Task: estimate the r2SCAN with HSE06 band edges result for Hf$_2$Si/Si(111), with interfacial Ir (remark: this method failed its lab check).
Answer: n-SBH 0.66 eV and p-SBH 0.45 eV